Task: estimate the r²SCAN result for an O atom (neighbours Ga at 1.87 Å (which has 4 O), Zn at 1.95 Å (4 O), In at 2.07 Å (4 O); 3.2 Å from the defect) at an O vacancy (charge +2; the missing O was bonded to 1 In and 2 Ga; nearest metals In at 1.9 Å, Ga at 2.2 Å, Ga at 2.7 Å, Ga at 3.4 Å and Ga at 3.5 Å) in amorphous In-Ga-Zn oxide (In:Ga:Zn = 3:2:1) (remark: such values missed their lab check; a learned potential made the glass; includes a lasting rearrangement of the glass; the sign means little, as η is near 1).
Answer: ¹⁷O C_Q 4.19 MHz and quadrupolar asymmetry parameter ηQ 0.97

Q: What does optB86b-vdW on r2SCAN geometries give for K migration by the vacancy mechanism in V2N [P-31m] (on V's site, paired with a vacancy of V, rich limits set by the pure elements or spontaneous vacancies, ignoring other compounds) (remark: the same calculation in r2SCAN missed its lab check; diffusion in real samples may be far faster)?
A: The diffusion activation energy at the equilibrium vacancy concentration under V-rich conditions is 4.60 eV and the diffusion activation energy at the equilibrium vacancy concentration under N-rich conditions is 2.95 eV.